Simulation summary

According to r2SCAN+rVV10, RP-phase Sr$_5$Ti$_4$O$_{13}$ with 2 Ba_Sr per 2 f.u. (energetically most favorable arrangement found, stress-free monoclinic cell (Cm)) (remark: not checked against measurements) has an effective coordination number (ECoN) of Ba of 11.9, a maximum displacement d$_{max}$ of Ba from its ideal site of 0.02 Å, a mean Ti–X distance (X = bonded atom) of 1.959 Å, a length of the shortest bond to any titanium atom of 1.920 Å, an effective coordination number (ECoN) of Ti of 5.9 and a maximum displacement d$_{max}$ of Ti from its ideal site of 0.13 Å.

At the RPBE//r2SCAN+rVV10 level, the reaction MoO2Cl2 → MoO2Cl* + Cl* (dissociative adsorption) on bare cubic TaN(100), distorted (slab model with a 1.54 nm² lateral cell) (remark: not checked against measurements; its electronic state is in doubt; the ideal slab's distortion is peculiar to this cell) shows a reaction energy ΔE, separated reactants → product, at the most favorable site found of -3.48 eV.

At the r2SCAN on r2SCAN+rVV10 geometries level, an N atom (in C4H12N2Zr; bonded to 2 C and Zr; accepting an H bond from O) of the adsorbed product of the step O-H* + O-Zr(NMe2)3* → (O)2Zr(NMe2)2* + HNMe2 (earlier: Zr(NMe2)4 binds at O-H and loses NMe2 as HNMe2) on ($\bar{1}$11)-oriented monoclinic ZrO$_2$ after surface hydroxylation (4.5 × 10¹⁴ OH/cm² in bridging sites) (surface coverage 0.75 nm⁻²) (remark: the product may have lower forms) shows a Bader atomic charge q(N) in the electronic ground state of -1.31 e, a final-state partial charge on N from Bader analysis, including the charge of the core hole of -1.21 e and a gain in QTAIM electron population of the adsorbate due to the core hole (exaggerates the charge transfer) of 0.24.

According to RPBE//r2SCAN+rVV10, the reaction Ni* + 2 Cl* + THF(g) → NiCl2(THF)(g) at the added Ni atom (originally bonded to 4 Cl) on NiCl2(10-14) with one added NiCl2 unit (1.44 nm² cell) (remark: not checked against measurements; its electronic state is in doubt) has an overall energy of reaction per atom etched of -0.17 eV.

At the DFT (r2SCAN) level, interstitial W in ZrSi2 (Cmcm) shows a q$_{Bader}$(W) of -0.70 e, an atomic magnetic moment of tungsten of 0 μB, a relaxation volume of 24.9 Å^3, a closest W-Si contact of 2.35 Å and a closest W-Zr contact of 2.89 Å.

According to rev-vdW-DF2//r2SCAN+rVV10, the etch step *RuF3 + *F → RuF4(g) (the Ru is an adatom, and takes F from the terrace) on Ru(10$\bar{1}$0) with 1.1×10¹⁴ F/cm² on its terrace (periodic surface cell, 0.92 nm² in area) (remark: not checked against measurements; a higher saddle may lie on the way; its electronic state is in doubt; r2SCAN+rVV10's magnetism here may be an artefact) has a barrier for the reverse step, starting from the adsorbed products of 0.31 eV.

According to rev-vdW-DF2, the reaction tmm* → CH2C(CH)CH2* + H* on Al-terminated Ni2Al3(10-11) (tmm: trimethylenemethane) (remark: this method missed its lab check) has an activation barrier relative to the adsorbed reactant of 1.90 eV.

At the rev-vdW-DF2 level, the dissociation of adsorbed N$_2$O into adsorbed N$_2$ and O on PF$_3$-precovered Rh(111) (3.0 PF$_3$ per nm²) (slab area 1.01 × 10⁻¹⁴ cm² per cell) (remark: this method missed its lab check on clean surfaces' barriers) shows an activation barrier relative to the adsorbed reactant of 0.10 eV, a reverse activation energy relative to the separately adsorbed products of 2.67 eV, a transition-state energy relative to the gas-phase reactant of -0.43 eV and a transition-state energy relative to that on the clean surface, both referenced to the gas phase of -0.03 eV.

At the DFT (r2SCAN) level, interstitial Fe in amorphous InGaZnO$_4$ (net charge +3, mean of the cells) (remark: a learned potential made the glass) shows a Bader charge of iron (Fe) at the beginning of the diffusion hop of 1.79 e, an initial-state total magnetic moment for migration of 5 μB, a nearest-neighbor distance of Fe in the initial state of migration of 1.89 Å and an E$_{strain}$ of the glass (initial state of migration) of 4.67 eV.

At the DFT (r2SCAN) level, N on O's site in cubic Y2O3 (Ia-3) (charge +2, C1 symmetry, local vibrational mode: the only one, mainly a stretch of O-N) shows a mode kinetic energy fraction on the defect N of 0.55, a normalized kinetic energy distribution (KED) weight in the mode for a neighboring O atom 1.39 Å away from the defect's N of 0.45 and a tilt of the defect N atom's oscillation direction away from ⟨110⟩ of 7 deg.

According to r2SCAN+rVV10//rev-vdW-DF2, the bond-breaking step that turns adsorbed CH$_2$NH into adsorbed CH$_2$N plus hydrogen adatom on Al/Ru-terminated RuAl(110) (remark: not checked against measurements; the slab's lower magnetic state isn't used) has a ΔE$_{rxn}$ (species adsorbed separately) of -0.63 eV.

At the LAK on r2SCAN+rVV10 geometries level, 2H-phase WSe$_2$ (P63/mmc) with 4.17% Mo-for-W substitution (dopant concentration 6.7×10²⁰ cm⁻³) (layered bulk, periodic dopants (q = 0), undoped r2SCAN+rVV10 cell, w/o SOC) (remark: not checked against measurements) shows a number of free carriers per dopant atom in the host bands of 0.00.

According to LAK on r2SCAN geometries, an In atom (bonded to 6 O; 3.95 Å from the defect) at interstitial H (charge +1; as a hydroxyl; nearest metals Zn at 2.5 Å, In at 2.6 Å, In at 2.6 Å, In at 3.3 Å and Zn at 3.4 Å) in amorphous In-Ga-Zn-O (In:Ga:Zn = 4:1:1) (remark: such values missed their lab check, which had only other elements; a learned potential made the glass; the sign means little, as η is near 1) has a ¹¹⁵In nuclear quadrupole coupling constant (C_Q) of -148 MHz.

At the ωB97X-D3(BJ) level, gaseous TaCl4(hfac)⁺ (doublet, cation of: tetrachloro(hexafluoroacetylacetonato)tantalum) shows a highest chlorine atomic spin population (Hirshfeld) of 0.02 and a Hirshfeld spin density on the hexafluoroacetylacetonato (hfac) ligand of 0.97.

According to DFT (r2SCAN), O_i near the Al$_2$O$_3$/GaN(0001) interface (0.2 Å into the amorphous Al2O3 from interface 2, the N face, (000-1), of GaN against Al2O3, bonded to 3 Al at charge 0, bonded to 4 Al at charge -2, Fermi level at the VBM of GaN, against O2 molecules) (remark: one site in one model; its depth differs with its charge; not checked against measurements) has an E$_f$ (q = -2) of 2.52 eV.

According to r2SCAN+rVV10, the reaction Zr* + 4 F* + 4 H2O(g) → Zr vacancy + Zr(OH)4(g) + 4 HF(g) at a top Zr atom (originally bonded to 6 F) on β-ZrF4(100) (1.54 nm² cell) (remark: this method missed its lab check on which materials etch) has an overall energy of reaction per atom etched of 5.84 eV.

At the TASK level, interstitial O near the a-SiO$_2$/a-InGaZnO$_4$ interface (4.7 Å deep in amorphous InGaZnO$_4$ measured from interface 1, +2 state with 1 Ga, 1 In and 1 O neighbours, -2 state with 2 Ga and 2 In neighbours) (remark: one site in one model; the defect moves or rebonds away from this site; its depth differs with its charge; the same calculation in HSE06 missed its lab check) shows an effective Hubbard correlation energy U of the defect at charge +1 of 0.01 eV.

At the r2SCAN molecular dynamics level, the recoil ejection of AlCl3 from the surface of HCl-modified (5.4 nm⁻²) reconstructed a-Al2O3 surface with OH (5.273 eV of recoil energy imparted along the outward normal to the entire AlCl3 moiety, attached via 1 Al–O bond with its Al lying 1.57 Å beneath the topmost atom, 1.11 nm² simulation cell, 0 K, single run) (remark: may be off, as the trajectory didn't conserve energy well; a learned potential made the glass) shows a F$_{restoring}$ on AlCl$_3$ at t = 19.3 fs of 2.95 eV/Å, a F$_{restoring}$ on AlCl$_3$ at t = 41.8 fs of 3.14 eV/Å, a F$_{restoring}$ on AlCl$_3$ at t = 73.3 fs of 2.98 eV/Å, a F$_{restoring}$ on AlCl$_3$ at t = 158.8 fs of 0.10 eV/Å, a F$_{restoring}$ on AlCl$_3$ at t = 337.3 fs of -0.20 eV/Å and a F$_{restoring}$ on AlCl$_3$ at t = 464.8 fs of -0.20 eV/Å.

According to r2SCAN with semicore states, an O atom (bonded to 3 In and 1 Ga at 2.03 to 2.18 Å) in amorphous In-Ga-O with In:Ga = 2:1 (undefected host, quenched structure no. 6) (remark: such values missed their lab check; a learned potential made the glass) has a ¹⁷O quadrupolar coupling constant C_Q of 3.14 MHz.

According to HISS, Cl_i in a melt-quenched a-InGaZnO$_4$ model, dT/dt = -3 K/ps during the quench (averaged over sites, Fermi level at E$_C$, chemical potential from ½Cl$_2$) (remark: a learned potential made the glass; not checked against measurements) has an E$_f$ (q = -1) of -1.18 eV.

According to hybrid DFT (HSE06), P_In near the pseudomorphic In$_{0.5}$Ga$_{0.5}$As/InP(001) heterointerface (d = 6.8 Å from interface 1 into InP, NN: 4 P) (remark: one site in one model; this method missed its lab check) has a +2/+1 CTL relative to the In$_{0.5}$Ga$_{0.5}$As VBM of 0.47 eV, a conduction band minimum of In$_{0.5}$Ga$_{0.5}$As minus the (+2/+1) charge transition level of 0.05 eV, a +2/+1 CTL relative to the InP VBM of 0.93 eV and a conduction band minimum of InP minus the (+2/+1) charge transition level of 0.39 eV.

At the r2SCAN molecular dynamics level, the recoil ejection of Cl from the surface of initially bare TiN(100), then modified (N replaced by 3 Cl: 2.8 per nm²) (kick along the outward normal to the Cl atom, which has 3 Cl-Ti bonds to the surface and lies 1.02 Å below the highest atom, 0.71 nm² cell at 0 K) (remark: not checked against measurements; the fragment may still share charge with the slab where its flight was stopped) shows an estimated outward kinetic energy of the ejected Cl atom after a recoil of 5.088 eV of 0.00 eV.

At the hybrid DFT (HSE06) level, an O atom (bonded to 1 Al at 1.80 Å and 2 In at 2.08 to 2.14 Å; 2.9 Å from the defect's centre; 0.1 Å into the amorphous Al2O3 from the interface) at an O vacancy with added Cl (charge +1; 2.5 Å into the bixbyite In2O3 from the interface) in a stack of amorphous Al2O3 on bixbyite In2O3(001) (remark: one small model of the interface; includes a wider rearrangement of the stack) shows a ground-state IAO charge of O of -0.87 e.

According to DFT (r2SCAN), Cu on Zn's site at the Zn core of the 30° Shockley partial in ZnSe (F-43m) (Burgers vector 1/6⟨112⟩, line along ⟨110⟩, glide plane (111), core structure: glide set, unreconstructed, one defect per 16.0 Å of line) has a d$_{min}$(Cu–X) in bulk, X = any neighboring atom, charge state -1 of 2.41 Å and a Lowdin charge of Cu, bulk defect in charge state -1 of 0.65 e.